Simulation summary

With DFT-r2SCAN, we obtain for an O atom (bonded to 2 In and 1 Ga; 2.28 Å from the defect) at an O vacancy (charge +2; the missing O was bonded to 3 In and 1 Ga; nearest metals In at 2.0 Å, In at 2.0 Å, Ga at 2.2 Å, In at 2.6 Å and Ga at 3.7 Å) in amorphous In-Ga oxide (In:Ga = 3:1) (remark: such values missed their lab check; a learned potential made the glass) a C_Q (e²qQ/h) of ¹⁷O of 6.21 MHz and an asymmetry parameter of the nuclear quadrupole interaction of 0.33.
Calculations on an O atom (bonded to 4 In at 2.06 to 2.30 Å) in a-In-Zn-O (cation ratio In:Zn = 2:1) (pristine structure from quench run 7) with LAK on r2SCAN geometries (remark: such values missed their lab check; a learned potential made the glass) yield a C_Q (e²qQ/h) of ¹⁷O of 1.80 MHz.
Calculations on an O atom (bonded to 2 Ga and 1 Zn; 3.42 Å from the defect) at an O vacancy (charge 0; the missing O was bonded to 2 Ga and 1 Zn; nearest metals Ga at 1.5 Å, Ga at 1.7 Å, Zn at 2.5 Å, Ga at 3.5 Å and Ga at 3.8 Å) in a-Ga-Zn-O (cation ratio Ga:Zn = 1:1) with LAK on r2SCAN geometries (remark: such values missed their lab check; a learned potential made the glass) yield a C_Q (e²qQ/h) of ¹⁷O of 4.37 MHz.
With LAK on r2SCAN geometries, we obtain for an O atom (bonded to 4 Zn; 2.75 Å from the defect) at an O vacancy holding two H (charge +2; as one H on metal and a hydroxyl; the missing O was bonded to 1 Ga and 3 Zn; nearest metals Ga at 1.7 Å, Zn at 2.3 Å, Zn at 2.8 Å, Zn at 3.0 Å and Zn at 3.4 Å) in amorphous Ga-Zn oxide (Ga:Zn = 1:2) (remark: such values missed their lab check; a learned potential made the glass) a C_Q (e²qQ/h) of ¹⁷O of -1.65 MHz.